Simulation summary

Crystal & Space group & Theory & Remark & Energy of mixing ΔE$_{mix}$ (reference states: CsCdBr$_3$ and CsCdI$_3$, both in space group Pm-3m) [meV per atom] \\
\hline
Br$_2$CdCsI & P4/mmm, tetragonal & MACE-MPA-0 (machine-learned potential) & doubtful: the cell and its end members may not have kept one structure & 6.710 \\